First-principles data

Formula; Space group; Method; Calculated band gap [eV]
Na₆Ti₁₄N₂₁; P3̄, no. 147; r2SCAN meta-GGA; 0.00
CrZr₆Br₁₂; R3̄, no. 148; r2SCAN meta-GGA; 1.27
Au4Hf3O8; R-3m; r2SCAN meta-GGA; 1.78
Zr₂TeS₃; P3̄m1, no. 164; HSE06 hybrid DFT; 0.59
Zr₃TeSe; I4mm, no. 107; r2SCAN+rVV10; 0.00
W₆Re₈Os; P4₂/mnm, no. 136; r2SCAN meta-GGA; 0.00
Al₂VO₄; Imma, no. 74; r2SCAN+U; 1.72
GaTeI; Pnma, no. 62; HSE06 hybrid DFT; 2.32
SrAl2C2; Pnma; HSE06 hybrid DFT; 1.95
InAl3Sb3As; Pmc21; HSE06 hybrid DFT; 1.06
Ag₇Au₁₁In₂; Pmm2, no. 25; r2SCAN meta-GGA; 0.00
Ba₄Mg₃Al₄O₁₂; I4/mmm, no. 139; DD-r2SCANH with spin-orbit coupling; 3.91